r2SCAN+rVV10 run on CsKC4Bi3Se [Pm, no. 6] finished: ρ_calc = 5.29 g cm⁻³, decomposition energy (negative if stable) = 149 meV/atom, crystal binding energy relative to isolated atoms = 4.54 eV/atom, total density of states (TDOS) at E_F = 0.15 per eV per atom
r2SCAN run on CaPd3AlSi [P-6m2, no. 187] finished: atomic volume = 17.4 Å³ per atom
r2SCAN run on Pb15MoO16 [I4mm, no. 107] (remark: the magnetic order is undecided) finished: largest atomic magnetic moment = 1.82 μB, μ_0M_s = 0.07 T, min(E_non-FM) − E_FM = 0.3 meV per magnetic atom
r2SCAN run on Sr2FeMoO6 [I4/m, no. 87] finished: largest atomic magnetic moment = 3.74 μB, μ_0M_s = 0.38 T, modulus of the electron spin polarization P(E_F) = 100 %, min(E_non-FM) − E_FM = 123 meV per magnetic atom [observed: saturation magnetisation 0.339 T (tetragonal double perovskite, low-temperature limit)]